KLiBi₂Al₂Ta₂O₁₂ in I4mm, No. 107 by MACE-MPA-0+D3(BJ) (machine-learned potential) (remark: doubtful: the cell and its end members may not have kept one structure) -> KBiAlTaO₆–LiBiAlTaO₆ mixing energy (P4mm endmembers as reference) -0.772 meV per atom